Computed values

- La3MgGa2 (P4/mmm, #123): DFT (r2SCAN) electrons per atom (filled shells, La 5d) 2.3, band centre from the Fermi level (filled shells, La 5d) -1.61 eV, electrons per atom (filled shells, La 4f) 0.2, band centre from the Fermi level (filled shells, La 4f) -0.89 eV, electrons per atom (filled shells, Ga 4s) 1.2, band centre from the Fermi level (filled shells, Ga 4s) -5.93 eV
- Li3AuGa2 (I4_1/amd, #141): DFT (r2SCAN) reflectance (450 nm) 33 %, reflectance (550 nm) 69 %, reflectance (633 nm) 74 %, reflectance (650 nm) 75 %
- LaScGa2 (Amm2, #38): DFT (r2SCAN) magnetic moment 0.00 μB per atom
- HfCoRuIn (F-43m, #216): DFT (r2SCAN) plasma frequency 1.23 eV, rms Fermi velocity 2.57 ×10⁵ m/s, resistivity times mean free path 109 ×10⁻¹⁶ Ω m²